First-principles data

Calculations on NaBaFeCmO₆ (space group F4̄3m) with r2SCAN+U yield a magnitude of the Fe spin magnetic moment with spin-orbit coupling of 3.68 Bohr magnetons, a magnitude of the Cm spin magnetic moment with spin-orbit coupling of 4.60 Bohr magnetons and a total spin magnetization with SOC of 8.85 μB per formula unit.
With r2SCAN meta-GGA, we obtain for AmMoO₄Br (space group P1̄) a magnitude of the Am spin magnetic moment with spin-orbit coupling of 5.24 Bohr magnetons.
Calculations on Ti₂FeIr₂CuIn₂ (space group P4̄m2) with r2SCAN meta-GGA yield a magnitude of the Fe spin magnetic moment with spin-orbit coupling of 2.61 Bohr magnetons.
With r2SCAN meta-GGA, we obtain for BaAgPb₂F₈ (space group P1̄) a magnitude of the Ag spin magnetic moment with spin-orbit coupling of 0.56 Bohr magnetons.
Calculations on AgInUTe₃ (space group Cmcm) with r2SCAN+rVV10 yield a magnitude of the U spin magnetic moment with spin-orbit coupling of 2.12 Bohr magnetons.
Calculations on AgAuCr₂Se₄ (space group P6̄m2) with r2SCAN meta-GGA yield a magnitude of the Cr spin magnetic moment with spin-orbit coupling of 2.89 Bohr magnetons.
Calculations on MnRhPdSn (space group I-4m2) with r2SCAN meta-GGA yield a magnitude of the Mn spin magnetic moment with spin-orbit coupling of 4.11 Bohr magnetons.
With r2SCAN meta-GGA, we obtain for CoIn₂IO₈ (space group Cmmm) a magnitude of the Co spin magnetic moment with spin-orbit coupling of 2.85 Bohr magnetons.